Computed values

Formula, Symmetry, Case, Method, Remark, Result, measured
Sr2Tl2NP, Pmmm, -, PET-OMat-S (machine-learned potential), -, softest optical mode frequency at q = 0 (negative if unstable) -167.4 cm⁻¹, -
tetragonal Ni1 Ru2, "I4/mmm, no. 139", -, PBEsol, -, average volume per atom 12 Å³/atom, -
TiSnS4, Imma, -, MACE-MPA-0 (machine-learned potential), -, E_f -0.8 eV/atom, -
trigonal ordered Si0.5Ge0.5, "P-3m1, no. 164", +2.4% isotropic strain within the (11-20) plane, LDA, -, average volume per atom 22 Å³/atom, -
rhombohedral C1 F1 La1 Pr1, "R3m, no. 160", -, rSCAN, -, DOS(E_F) 0.439 states/eV per atom; mean Fermi speed 4.557 10⁵ m/s; spin polarization near the Fermi level 19.30 %; largest atomic spin magnetic moment 1.870 μ_B, -
AgCu2Al, P3m1, at 2.5 GPa, SevenNet-l3i5 (machine-learned potential), -, average volume per atom 14 Å³/atom, -
Ti3CoSi4, Pm, -, PBE, -, E_f -0.6 eV/atom, -
monoclinic Hf1 O4 Si1, "P2_1/c, no. 14", -, HSE06@PBE, -, theoretical E_gap 5.0 eV, Hf1 O4 Si1 (amorphous): band gap 6.0 eV
PbHgSSe, Pmm2, -, PET-OMat-S (machine-learned potential), -, average volume per atom 29 Å³/atom, -
monoclinic Al1 Ga1 In3 N5, "Cm, no. 8", -, SevenNet-l3i5 (machine-learned potential), -, average volume per atom 14 Å³/atom, -
hexagonal B1 N1, "P-6m2, no. 187", -, PET-OMAD-S (machine-learned potential), -, E_f 1.1 eV/atom, "B1 N1 (hexagonal, P63/mmc): formation enthalpy -254.4 kJ/mol (298 K)"
tetragonal Bi1 Cs1 O2, "P4mm, no. 99", -, MACE-MPA-0 (machine-learned potential), without LO-TO splitting, highest optical phonon frequency at Γ 299 cm⁻¹, -